Computed values

compound  symmetry  functional  mean free path of electrons at 300 K in r2SCAN, with any correction for spin-orbit coupling [nm]  phonon-limited resistivity at 300 K in r2SCAN, with any correction for spin-orbit coupling [μΩ cm]  resistivity at 300 K of a square wire 8 nm wide in r2SCAN, with any correction for spin-orbit coupling [μΩ cm]  Drude lifetime of the electrons at 300 K [fs]  ratio of the highest to the lowest resistivity by direction in r2SCAN, with any correction for spin-orbit coupling  phonon-limited resistivity at 300 K along the best direction in r2SCAN, with any correction for spin-orbit coupling [μΩ cm]
Sn₅Se₆ (tin selenide)  C2/m, monoclinic  the Boltzmann equation for a metal (on r2SCAN's electron-phonon coupling, with PBEsol's spin-orbit correction)  2.5  152.45  165.8  4.52  1.48  125.32